{"compound": "ZrHSe", "space_group": "Cm", "method": "r2SCAN+rVV10", "compression modulus [GPa]": 111}
{"compound": "Sc4GeTe4", "space_group": "C2/m", "method": "r2SCAN+rVV10", "compression modulus [GPa]": 51}